When an O atom (bonded to C and Hf, and to Hf of the surface; one of 2 alike) of intact adsorbed Hf(OiPr)4 on hydroxylated monoclinic HfO2(-111), with 2.3 terminal OH and 2.3 bridging OH per nm² (coverage 0.57 per nm²) is calculated with PBEsol ΔSCF on r²SCAN+rVV10 geometries (remark: its lab check passed, but had no case like this), the BE(O 1s) relative to E_vac of the surface prior to adsorption (single-line experimental calibration) is 536.35 eV and the oxygen 1s core-electron binding energy shift (ΔCEBE) from the same level in the substrate is 1.00 eV.

We ran HSE06 ΔSCF on r²SCAN+rVV10 geometries on an O atom (in C5HF6O2; bonded to C, and to In of the surface; one of 2 alike) of reacted hexafluoroacetylacetone (enol) (split into C5HF6O2 (on In) and H (on O)) on In2O3(111) (bixbyite, fluorinated, bridging F at 3.4 nm⁻²) (0.56 nm⁻² coverage) (remark: its lab check passed, but had no case like this; other products may be lower) and found that its BE(O 1s) relative to E_vac of the surface prior to adsorption (single-line experimental calibration) is 537.66 eV and its oxygen 1s core-electron binding energy shift (ΔCEBE) from the same level in the substrate is 2.30 eV.

We ran HSE06 ΔSCF on r²SCAN+rVV10 geometries on a surface O atom (bonded to H and Zn, and to Zn of the adsorbate; donating an H bond to O; 0.6 Å above the adsorbate-free surface's top heavy atom) beside intact adsorbed ZnEt2 on hydroxylated wurtzite ZnO(0001) with a bridging OH density of 5.6 × 10¹⁴ cm⁻² (0.92 nm⁻² coverage) (remark: its lab check passed, but had no case like this; the slab has an unscreened polarization field; the slab's own field lowers the top's lines by roughly 0.2 eV against the substrate's; at best metastable, as a reacted form is lower; a bond of the surface opens) and found that its BE(O 1s) relative to E_vac of the surface prior to adsorption (single-line experimental calibration) is 533.77 eV and its oxygen 1s core-electron binding energy shift (ΔCEBE) from the same level in the substrate is 0.65 eV.

When an O atom (in C3H9NOZr; bonded to H and Zr, and to Zr of the surface) of the adsorbed product of the step (O)2Zr(NEtMe)2* + H2O → (O)2Zr(NEtMe)(OH)* + HNEtMe (earlier: Zr(NEtMe)4 binds at O-H and loses NEtMe as HNEtMe, then the grafted group loses NEtMe as HNEtMe to another O-H) on hydroxylated (-111) surface of monoclinic ZrO2 with 4.5 bridging OH groups per nm² (0.75 nm⁻² coverage) is calculated with PBEsol ΔSCF on r²SCAN+rVV10 geometries (remark: its lab check passed, but had no case like this; the product may have lower forms), the BE(O 1s) relative to E_vac of the surface prior to adsorption (single-line experimental calibration) is 535.99 eV and the oxygen 1s core-electron binding energy shift (ΔCEBE) from the same level in the substrate is 1.16 eV.

We ran HSE06 ΔSCF on r²SCAN+rVV10 geometries on an O atom (bonded to C, and to La of the surface; accepting an H bond from O) of intact adsorbed HCOOH on (0001)-oriented hexagonal La2O3 with a hydroxylated surface carrying 10.0 OH sites per nm² (0.83 nm⁻² coverage) (remark: its lab check passed, but had no case like this; one of several forms of this termination; the surface is metastable, as it has a lower form; at best metastable, as a reacted form is lower; a bond of the surface opens; a little less sure, as it converged slowly) and found that its BE(O 1s) relative to E_vac of the surface prior to adsorption (single-line experimental calibration) is 534.38 eV.

When a surface O atom (bonded to Ti, and to Ti of the adsorbate; level with the adsorbate-free surface's top heavy atom; one of 2 alike) beside the adsorbed product of the step O-H* + O-TiI3* → (O)2TiI2* + HI (earlier: TiI4 binds at O-H and loses I as HI) on hydroxylated anatase TiO2 (001) facet with 4.7 singly coordinated OH groups per nm² (0.78 nm⁻² coverage) is calculated with HSE06 ΔSCF on r²SCAN+rVV10 geometries (remark: its lab check passed, but had no case like this; the real surface's full reconstruction is left out; the product may have lower forms), the BE(O 1s) relative to E_vac of the surface prior to adsorption (single-line experimental calibration) is 536.00 eV and the oxygen 1s core-electron binding energy shift (ΔCEBE) from the same level in the substrate is 0.25 eV.

When a surface O atom (bonded to Si, and to Hf of the adsorbate; 0.3 Å below the adsorbate-free surface's top heavy atom) beside the adsorbed product of the step O-Hf(NEt2)3* + H2S → O-Hf(NEt2)2(SH)* + HNEt2 (earlier: Hf(NEt2)4 binds at O-H and loses NEt2 as HNEt2) on α-cristobalite SiO2(101) with 4.9 single silanols per nm² (coverage 0.61 per nm²) is calculated with PBEsol ΔSCF on r²SCAN+rVV10 geometries (remark: its lab check passed, but had no case like this; the product may have lower forms), the BE(O 1s) relative to E_vac of the surface prior to adsorption (single-line experimental calibration) is 536.40 eV and the oxygen 1s core-electron binding energy shift (ΔCEBE) from the same level in the substrate is -1.54 eV.

When a surface O atom (bonded to 2 Sn, and to Zn of the adsorbate; 0.7 Å below the adsorbate-free surface's top heavy atom) beside the adsorbed product of the step O-H* + ZnEt2 → O-ZnEt* + C2H6 on rutile SnO2(110) bearing terminal and bridging OH at 4.7 and 4.7 nm⁻² respectively (0.78 nm⁻² coverage) is calculated with r²SCAN ΔSCF on r²SCAN+rVV10 geometries (remark: its lab check passed, but had no case like this; the product may have lower forms), the BE(O 1s) relative to E_vac of the surface prior to adsorption (single-line experimental calibration) is 535.78 eV, the oxygen 1s core-electron binding energy shift (ΔCEBE) from the same level in the substrate is -0.23 eV, the initial-state contribution to the O 1s core-level shift relative to the substrate peak is -0.31 eV and the final-state term of ΔE_B(O 1s) relative to the substrate peak is 0.08 eV.

When a surface O atom (bonded to H and 2 Al; donating an H bond to O; 3.4 Å below the adsorbate-free surface's top heavy atom) beside intact adsorbed Ta(NMe2)5 on amorphous Al2O3 with 7.2 OH per nm² (coverage 0.45 per nm²) is calculated with HSE06 ΔSCF on r²SCAN+rVV10 geometries (remark: its lab check passed, but had no case like this; one small patch, and a learned potential made the glass; the surface is metastable, as it has a lower form; partly dissociated, with a bond stretched by over 18%; at best metastable, as a reacted form is lower; a bond of the surface opens), the BE(O 1s) relative to E_vac of the surface prior to adsorption (single-line experimental calibration) is 536.76 eV and the oxygen 1s core-electron binding energy shift (ΔCEBE) from the same level in the substrate is 0.77 eV.

We ran r²SCAN ΔSCF on r²SCAN+rVV10 geometries on an O atom (in C12H10Co2O6; bonded to C, and to Al of the surface; O-C 1.19 Å, O-surface Al 2.02 Å) of reacted dicobalt hexacarbonyl tert-butylacetylene (rearranged) on clean (10-10)-oriented AlN surface (0.59 nm⁻² coverage) (remark: its lab check passed, but had no case like this; other products may be lower; less sure, as electrons probably drifted into a level that the hole pulls down) and found that its BE(O 1s) relative to E_vac of the surface prior to adsorption (single-line experimental calibration) is 538.73 eV.

When a surface O atom (bonded to 2 Ta, and to Al of the adsorbate; 1.7 Å below the adsorbate-free surface's top heavy atom) beside the adsorbed product of the step O-AlMe(OiPr)* + H2O → O-Al(OH)(OiPr)* + CH4 (earlier: AlMe2(OiPr) monomer binds at O-H and loses Me as CH4) on amorphous Ta2O5 with a surface OH density of 4.7 nm⁻² (0.79 nm⁻² coverage) is calculated with r²SCAN ΔSCF on r²SCAN+rVV10 geometries (remark: its lab check passed, but had no case like this; one small patch, and a learned potential made the glass; the surface is metastable, as it has a lower form; the product may have lower forms), the BE(O 1s) relative to E_vac of the surface prior to adsorption (single-line experimental calibration) is 535.39 eV, the oxygen 1s core-electron binding energy shift (ΔCEBE) from the same level in the substrate is 0.16 eV, the initial-state contribution to the O 1s core-level shift relative to the substrate peak is -0.27 eV and the final-state term of ΔE_B(O 1s) relative to the substrate peak is 0.43 eV.

When an O atom (bonded to C, and to Co of the surface; one of 2 alike) of intact adsorbed tricarbonyl(1,3-cyclohexadiene)ruthenium on Co(0001) (clean surface) (1.19 nm⁻² coverage) is calculated with RPBE ΔSCF on r²SCAN+rVV10 geometries (remark: its lab check passed, but had no case like this), the O 1s BE (vs. E_F, one-point calibration to experiment) is 530.80 eV.